Computed values

Within DFT (r2SCAN), Ba2Bi in I4/mmm is found to have an electron-phonon coupling strength of 0.35, a percentage of the electron-phonon coupling constant λ from the three lowest branches of 36 %, a superconducting transition temperature of 0.00 K, an anisotropic superconducting transition temperature of 0.15 K, a Sommerfeld constant γ including the electron-phonon factor (1 + λ) of 4.0 mJ/(K² mol of formula units) and a N(EF) for both spins of 0.41 per eV per atom.
La3Ta2N5Se2 in I4/mmm was studied in DFT (r2SCAN), where its E_hull equals 0.0 meV atom⁻¹, its E_coh equals 6.54 eV per atom, its ρ equals 8.22 g/cm3 and its DFT+SOC formation energy equals -1.813 eV per atom.
BiAl2Se4 in P4/nnc was studied in r2SCAN and r2SCAN+rVV10, where its εs equals 14.4.
Within DFT (r2SCAN), Y2AgF7 in R-3m is found to have a dimensionless Fröhlich coupling strength for electrons of 4.71, an electron polaron binding energy Ep of 249 meV, a conduction-band polaron mass of 3.2 m_e, a Frohlich coupling strength for holes of 17.4 and an average LO phonon energy of 49 meV.